Simulation summary

At the HSE06 on r²SCAN geometries level, an O atom (bonded to 1 In and 4 Zn; 2.77 Å from the defect) at an O vacancy holding one H (charge -1; as H on metal; the missing O was bonded to 1 In and 3 Zn; nearest metals Zn at 1.9 Å, Zn at 2.0 Å, Zn at 2.1 Å, In at 2.2 Å and Zn at 3.1 Å) in amorphous In-Zn-O with In:Zn = 1:3 (remark: such values missed their lab check; a learned potential made the glass; it may ionize in a larger cell; metals trap two of the electrons, and in HSE06 such forms are almost never as stable as charge +1) shows an electric quadrupole coupling constant C_Q of the O-17 nucleus of -1.76 MHz.